At the HSE06 level, the In–Fe complex (In_Si–Fe_i) in diamond cubic Si [Fd-3m, No. 227] (charge +1, spin 2, about Cs symmetry, nucleus: Si with 3 Si at 2.34 to 2.38 Å, 1 Fe at 2.41 Å and 1 In at 2.65 Å, 2.41 Å from the atom with the most spin, mean of 2 alike) shows a net spin on the atom (in its Voronoi cell) of 0.136 electrons, a net s spin on the atom (in its PAW sphere) of 0.002 electrons and a net p spin on the atom (in its PAW sphere) of 0.052 electrons.
According to PBEsol on HSE06 geometries, the B–B complex (B_C–B_C) in 4H-SiC (4H polytype, charge -1, spin 1/2, on the quasi-cubic site of C and the quasi-cubic site of C, about Cs symmetry, nucleus: Si with 3 C at 1.89 to 1.91 Å and 1 B at 1.92 Å, 1.92 Å from the atom with the most spin, mean of 2 alike) has a net spin on the atom (in its Voronoi cell) of 0.004 electrons.